Computed values

LDA predicts that Y2TaNbSe8 [C2] (remark: doubtful: it includes the strain energy of another functional's geometry) has a ΔE_mix vs. C2/c YNbSe4 and C2/c YTaSe4 of -0.171 meV/atom.